First-principles data

vdW-DF2 predicts that benzotriazole adsorbed on bare W(110) (molecular adsorption, coverage 0.88 nm⁻²) has a shortest bond from adsorbate N to surface W of 2.23 Å.